zeta-Ta4C3 (R-3m): theory against experiment

### Lattice constant a
| source | value | notes |
|---|---|---|
| DFT-PBEsol | 3.111 Å | calculated |
| DFT-r2SCAN | 3.134 Å | calculated |
| PBE+D3(BJ) | 3.114 Å | calculated |
| measured | 3.116 Å | laitakarite type |

### Lattice constant c
| source | value | notes |
|---|---|---|
| DFT-r2SCAN | 30.3 Å | calculated |
| PBE+D3(BJ) | 30.46 Å | calculated |
| DFT-PBEsol | 30.44 Å | calculated |
| measured | 30 Å | laitakarite type |